| Compound | Symmetry | Case | Theory | Remark | Result |
|---|---|---|---|---|---|
| K2TaVO6 | Amm2 | -0.75% biaxial strain in the (001) plane | PET-OMAD-S (machine-learned potential) | - | total energy per atom referenced to zero strain 1.339 meV per atom; mean in-plane normal stress in the tension-positive convention -2.355 GPa |
| S2 Sn1 Zn1 | Cm | - | MACE-MPA-0+D3(BJ) (machine-learned potential) | doubtful: it relaxed to a cell whose proportions differ from the given one's by over 8% | mean atomic volume 22 Å3/atom |
| Ga2 La1 O6 Y1 | P4/mmm | - | GGA-PBE | - | C33 312.4 GPa; C44 94.32 GPa |
| CsCl-type CsI | - | under an applied pressure of 8 GPa | r²SCAN | doubtful | hole effective mass (harmonic mean over directions) 0.615 m_0 |